| crystal | space group | system | theory | calculated absorber band gap in the cell [eV] |
|---|---|---|---|---|
| CaPbTe2 | R-3m | light: 638, lifetime: 1, gap: HSE06, bands: semilocal | HSE06, with r²SCAN's spin-orbit correction | 1.11 |